{"formula": "CoSe", "sg": "R3m", "xc": "GGA-PBEsol", "density of states within about 0.4 eV of the Fermi level [states/eV per atom]": 0.831}
{"formula": "Zr₈C₄O₃", "sg": "C2/m, monoclinic", "case": "neutral V_O (site 1 of 2), supercell of 30 atoms", "xc": "r2SCAN+D3(BJ)-ATM", "density of states within about 0.4 eV of the Fermi level [states/eV per atom]": 0.325}